DFT results

Y2Fe2In in Cmmm, -1.6% biaxial strain in the (010) plane by DFT-PBEsol => electronic DOS in a window of about ±0.2 eV centered on the Fermi energy 0.976 states/eV per atom, ΔE vs. the undeformed cell 5.087 meV/atom, average in-plane stress (tensile positive) -2.502 GPa
IrSi in P6_3/mmc by DFT-r2SCAN => electronic DOS in a window of about ±0.2 eV centered on the Fermi energy 0.329 states/eV per atom, mean carrier speed at the Fermi energy 8.909 10⁵ m/s, G_Hill 86.73 GPa, Young's modulus (Voigt–Reuss–Hill average) 231.5 GPa, stiffness matrix element C11 289.3 GPa, stiffness matrix element C12 207.8 GPa
Hf3ZrRu4 in Fmmm by DFT-PBEsol => formation energy -0.73 eV atom⁻¹
V3MoC4 in Imma by DFT (LDA) (remark: doubtful: it includes the strain energy of another functional's geometry) => energy relative to the P4/mmm ordering -6.444 meV/atom
Hf2N2Se in P6_3/mmc by DFT-PBEsol => calculated minimum direct band gap 1.765 eV
Au3Ni4 in C2/m, ferromagnetic by DFT-PBEsol => formation energy 0.10 eV atom⁻¹
SrMgAg2In2 in P-3m1, +1% biaxial strain in the (0001) plane, other dimensions held by DFT-r2SCAN => nearest-neighbor distance averaged over all atoms 2.962 Å, distance from indium to the closest atom in its first coordination shell 2.787 Å, first-shell In bond distance (max.) 3.545 Å
Zr4SnS10 in C2/m by r2SCAN+D3(BJ) => volumetric mass density 3.898 g/cm^3, nearest-neighbor distance averaged over all atoms 2.544 Å, unit cell dimension a 31.88 Å, b lattice parameter 3.663 Å, cell parameter along the c axis 5.867 Å, ∠(a, c) of the conventional cell 90.53 degrees